DFT results

We ran HSE06-D3(BJ) on r²SCAN+rVV10 geometries on a bilayer of GaSe-type Ga2SSe (Se-Ga-Ga-S from the bottom) on PtSe2 midway between AbC AbbA and AbC BccB stacking (sites lettered from the bottom, anions in capitals, strained to a common lattice) (remark: not checked against measurements) and found that its electrostatic potential step (vacuum above minus below) is -110.8 mV.